Ho3Li4TbTe8 (R-3m)
functional: r2SCAN+rVV10
electron density of states mass: 1.0 m_e
effective density of conduction states at 300 K: 2.6e+19 per cm³
distance to the next conduction band: 0.00 eV
hole mass: 0.57 m_e
hole density of states mass: 1.7 m_e
effective density of valence states at 300 K: 5.7e+19 per cm³

AlLaPt4 (Cmmm)
functional: r²SCAN
quadrupole coupling size (Al): 9.47 MHz
highest NQR line (Al): 2.65 MHz

Cu2HfSSeTe (C2/m)
functional: r²SCAN
volume: 22.5 Å³/atom

O13Pb4Ta2Ti2 (Imm2)
functional: HSE
calculated least direct gap: 3.20 eV
calculated band gap with spin-orbit coupling: 2.44 eV
calculated least direct gap with spin-orbit coupling: 3.06 eV